| Formula | Symmetry | Case | Theory | N(E) within ~0.4 eV of E$_F$ [states/eV per atom] |
|---|---|---|---|---|
| SrAuSi3 | I4mm | neutral N interstitial, under +0.75% of biaxial strain in the (001) plane (on the ordered crystal's own axes), 25-atom cell | GGA-PBEsol | 0.277 |